Computed values

Q: What does r2SCAN+rVV10 give for a free-standing (011) film of 8 cation layers cut from polar orthorhombic (Pca21) ZrO2 (polar axis c, 1×2 cell, with 1 × (O²⁻ added on the positive face and O²⁻ taken off on the negative face) per 76 Å² cell) (remark: not checked against measurements)?
A: The CN_eff (cation layer 7 from the polarization's positive face) is 6.4 and the CN_eff (cation layer 8 from the polarization's positive face) is 5.0.